First-principles data

Within SevenNet-l3i5 (machine-learned potential), SrIrZn2 in R3m (-4.5% biaxial strain in the (0001) plane, other dimensions held) is found to have a strain energy per atom of 69.13 meV atom⁻¹ and a mean biaxial stress (tension positive) of -12.07 GPa.